At the rev-vdW-DF2 level, Al(C₂H₅)Cl on the Al/Ru-terminated (110) surface of RuAl (remark: this method missed its lab check) shows a formation energy relative to Al(s), CH₄(g), HCl(g) and H₂(g) of -1.60 eV.